* a Si dangling bond (backed by two O and one Si) with added H near the interface of SiO2 on Si(001) (model 2), 0.9 Å into the amorphous SiO2 from interface 1: HSE06 (remark: one site in one model; the defect moves or rebonds away from this site; a lower structure may be missing; this method missed its lab check) BE w.r.t. interstitial H at 7.0 Å into Si (BE > 0 if bound, E$_F$ = E$_{VBM}$ of Si) 0.55 eV, energy required to move the bound H to an interstitial site 7.0 Å into the Si when the Fermi level lies at mid-gap of Si 1.68 eV, energy gained on trapping H from an interstitial site 7.0 Å deep in the Si with E$_F$ at the bottom of the Si conduction band 2.08 eV